Computed values

Ru(C2H5)Cp(CO)2* → Ru(C2H4)Cp(CO)2* + H* on Ru(10$\bar{1}$5) precovered with 8.9 CO per nm², simulation cell of 1.69 nm² in the surface plane by optB88-vdW//rev-vdW-DF2 (remark: the same calculation in rev-vdW-DF2 missed its lab check on clean surfaces' barriers; it binds differently on the clean surface) -> energy of the transition state less that on the clean surface, both relative to the gas 1.22 eV
reaction Rh(hfac)(CO)2* → Rh(CF3C(O)CC(CF3)O)(CO)2* + H* on Rh(211) precovered with 1.1 hfac per nm², 1.78 nm² cell, hfac: hexafluoroacetylacetonate by RPBE//rev-vdW-DF2 (remark: a lower path, on which other bonds change too, may exist; it binds differently on the clean surface) -> energy of the transition state less that on the clean surface, both relative to the gas 2.28 eV